Computed values

harmonic transition-state theory on optB88-vdW//rev-vdW-DF2 predicts that the reaction Ru(acac)3* → Ru(CH3C(O)CHC(CH2)O)(acac)2* + H* on Ru(0001) precovered with 0.6 acac per nm² (1.59 nm² cell, acac: acetylacetonate) (remark: the same calculation in rev-vdW-DF2 missed its lab check on clean surfaces' barriers; may be too fast, as any rise to the separated fragments isn't counted) has a log10 of the forward rate constant in s⁻¹ at 200 °C of 11.4, a log10 of the forward rate constant in s⁻¹ at 300 °C of 11.7 and a log10 of the forward rate constant in s⁻¹ at 400 °C of 11.9.
harmonic transition-state theory on RPBE//rev-vdW-DF2 predicts that the elementary step BN(CH3)2* + * → N(CH3)2* + B* on Mo(321) has a log10 of the forward rate constant in s⁻¹ at 200 °C of 2.7, a log10 of the forward rate constant in s⁻¹ at 300 °C of 4.6, a log10 of the forward rate constant in s⁻¹ at 400 °C of 6.0 and a base-10 logarithm of the per-site reverse rate constant in s⁻¹ at 300 °C and unit coverages of 3.6.
harmonic transition-state theory on rev-vdW-DF2 gives Ir(cyclo-CCHCHCHCH)* → Ir* + cyclo-CCHCHCHCH* on Ir(211) (remark: this method missed its lab check on barriers) a log10 of the forward rate constant in s⁻¹ at 200 °C of -1.5, a log10 of the forward rate constant in s⁻¹ at 300 °C of 1.1, a log10 of the forward rate constant in s⁻¹ at 400 °C of 2.9 and a base-10 logarithm of the per-site reverse rate constant in s⁻¹ at 300 °C and unit coverages of 3.2.
harmonic transition-state theory on rev-vdW-DF2 gives acetylacetonate transfer from adsorbed Zn(acac) to the Rh(111) surface to leave a bare Zn adatom (acac: acetylacetonate) (remark: this method missed its lab check on barriers) a log10 of the forward rate constant in s⁻¹ at 200 °C of 8.9, a log10 of the forward rate constant in s⁻¹ at 300 °C of 9.5, a log10 of the forward rate constant in s⁻¹ at 400 °C of 9.9 and a base-10 logarithm of the per-site reverse rate constant in s⁻¹ at 300 °C and unit coverages of 10.0.